{"formula": "junction between Ge and Al0.5625Ga0.4375As0.875Sb0.125, strained to GaAs (110)", "xc": "HSE06+SOC", "hole barrier from the first layer into the second [eV]": 0.699, "calculated first layer's gap [eV]": 0.711, "calculated second layer's gap [eV]": 1.62}
{"formula": "junction between Ge and GaAs0.625P0.375, strained to GaAs (110)", "xc": "HSE06+SOC", "hole barrier from the first layer into the second [eV]": 0.696, "calculated first layer's gap [eV]": 0.711, "calculated second layer's gap [eV]": 1.55}
{"formula": "X2 oxyorthosilicate-type Y2SiO5(−111) covered by Os(0001)", "xc": "r2SCAN+rVV10", "spacing [Å]": 2.13}
{"formula": "ZnBe3O4", "sg": "Pmn21", "xc": "r2SCAN meta-GGA", "calculated least direct gap [eV]": 5.15}
{"formula": "TaMoN(001) on top of AlN(10-10)", "xc": "r2SCAN+rVV10", "shortest distance across [Å]": 2.27, "interface dipole [eV]": -1.13}
{"formula": "I4/mmm Pt2Si(112) on Fm-3m CdO(100)", "xc": "r2SCAN+rVV10", "shortest distance across [Å]": 1.71, "interface dipole [eV]": 1.44}
{"formula": "cubic ZnS(110) deposited on Gd2O3(110)", "xc": "r2SCAN+rVV10 with HSE06 band edges", "remark": "4f levels left out", "valence offset (film less substrate) [eV]": 1.58, "conduction offset (film less substrate) [eV]": -0.412}
{"formula": "SnS2(0001) deposited on GaSe(0001) [P63/mmc]", "xc": "r2SCAN+rVV10 with HSE06 band edges", "valence offset (film less substrate) [eV]": -1.77, "conduction offset (film less substrate) [eV]": -1.28}
{"formula": "Tl2Cd5Te3F6", "sg": "I-4m2", "xc": "r2SCAN+rVV10", "net moment [μB/atom]": 0.0}
{"formula": "Au(111) on top of LiNbO3(11-20)", "xc": "r2SCAN+rVV10", "shortest distance across [Å]": 2.40, "interface dipole [eV]": -0.0837}
{"formula": "La-ended X1 oxyorthosilicate-type La2SiO5(010) covered by Mo(110)", "xc": "r2SCAN+rVV10", "remark": "this method failed a lab check: a work of adhesion's change between two substrates", "work of separation [J/m²]": 1.35, "work of adhesion (at most twice the metal's surface energy) [J/m²]": 1.35, "contact angle [degrees]": 127}
{"formula": "Pm-3m YB6(110) on Fm-3m MgO(100)", "xc": "r2SCAN+rVV10", "remark": "this method failed a lab check: work of separation", "work of separation [J/m²]": 1.37}
{"formula": "BeGa2GeN4", "sg": "Pmn21", "xc": "HSE06 hybrid DFT", "calculated least direct gap [eV]": 4.00, "calculated band gap with spin-orbit coupling [eV]": 4.00}
{"formula": "Fm-3m CdF2(110) on P4mm PbTiO3(100)", "xc": "r2SCAN+rVV10 with HSE06 band edges", "valence offset (film less substrate) [eV]": -3.02, "conduction offset (film less substrate) [eV]": -0.657}
{"formula": "AlWO4", "sg": "C2/m", "xc": "r2SCAN meta-GGA", "energy given off on taking up solid Ni [eV per Ni atom]": 0.00, "mass that the first step takes up as Ni [%]": 0.0}
{"formula": "F-43m CdSe(110) on R-3m SrCN2(11-20)", "xc": "r2SCAN+rVV10", "work of separation [J/m²]": 0.765, "shortest distance across [Å]": 2.29, "interface dipole [eV]": 1.90}
{"formula": "GaSb(110) on top of SrGd2O4(001)", "xc": "r2SCAN+rVV10", "work of separation [J/m²]": 0.710, "shortest distance across [Å]": 1.91, "interface dipole [eV]": 1.26}
{"formula": "NaBr(100) on top of Ge(100)", "xc": "r2SCAN+rVV10", "work of separation [J/m²]": 0.363, "shortest distance across [Å]": 3.08, "interface dipole [eV]": -1.03}
{"formula": "CaF2(110) on top of SrTiO3(110)", "xc": "r2SCAN+rVV10", "work of separation [J/m²]": 0.946, "shortest distance across [Å]": 2.24, "interface dipole [eV]": -1.41}
{"formula": "I41/amd TiO2(101) on I4/mcm Ba3SiO5(110)", "xc": "r2SCAN+rVV10 with HSE06 band edges", "valence offset (film less substrate) [eV]": -0.900, "conduction offset (film less substrate) [eV]": -2.25}
{"formula": "MgI2(0001) on top of CaAgAs(10-10)", "xc": "r2SCAN+rVV10", "work of separation [J/m²]": 0.344, "shortest distance across [Å]": 2.97}
{"formula": "P-3m1 SrZn2As2(0001) on R-3m Sb2Te2Se(0001)", "xc": "r2SCAN+rVV10", "work of separation [J/m²]": 0.486, "shortest distance across [Å]": 2.86, "interface dipole [eV]": 0.523}
{"formula": "Pd3S(001) on top of AlN(11-20)", "xc": "r2SCAN+rVV10", "remark": "this method failed a lab check: work of separation", "work of separation [J/m²]": 1.69}
{"formula": "YPt2(110) contact on cubic ZnS(110)", "xc": "r2SCAN+rVV10 with HSE06 band edges", "remark": "this method failed a lab check: a barrier's change between two metals on one substrate", "electron barrier [eV]": 1.46, "hole barrier [eV]": 1.95}
{"formula": "F-43m AlSb(110) on Pnma SrGd2O4(001)", "xc": "r2SCAN+rVV10 with HSE06 band edges", "remark": "4f levels left out", "valence offset (film less substrate) [eV]": 2.63, "conduction offset (film less substrate) [eV]": -0.901}
{"formula": "I4/mmm Gd2BiO2(101) on Pmc21 AlGaN2(100) [wurtzite (11-20)]", "xc": "r2SCAN+rVV10", "remark": "this method failed a lab check: work of separation", "work of separation [J/m²]": 1.79}
{"formula": "rhombohedral Ga2O3(0001) on top of hexagonal CdS(0001)A", "xc": "r2SCAN+rVV10", "work of separation [J/m²]": 1.33, "shortest distance across [Å]": 2.31, "interface dipole [eV]": 0.265}
{"formula": "P-3m1 La2O3(0001) on P63/m Sr3GaN3(0001)", "xc": "r2SCAN+rVV10", "work of separation [J/m²]": 1.00, "shortest distance across [Å]": 2.23, "interface dipole [eV]": 0.928}
{"formula": "LiCl(100) deposited on Rb2TeCl6(100)", "xc": "r2SCAN+rVV10 with HSE06 band edges", "valence offset (film less substrate) [eV]": -1.74, "conduction offset (film less substrate) [eV]": 3.08}
{"formula": "BaSe(100) on top of Ca4Sb2O(001)", "xc": "r2SCAN+rVV10", "work of separation [J/m²]": 1.01, "shortest distance across [Å]": 2.98, "interface dipole [eV]": -0.911}
{"formula": "junction between Al0.625Ga0.375N and Al0.125Ga0.875N, strained to GaN (0001)", "xc": "HSE06+SOC", "electron barrier from the first layer into the second [eV]": -0.596, "calculated first layer's gap [eV]": 4.31, "calculated second layer's gap [eV]": 3.47}
{"formula": "cubic C(110) deposited on c-BN(100), fit 2", "xc": "r2SCAN+rVV10 with HSE06 band edges", "valence offset (film less substrate) [eV]": 1.74, "conduction offset (film less substrate) [eV]": 1.26}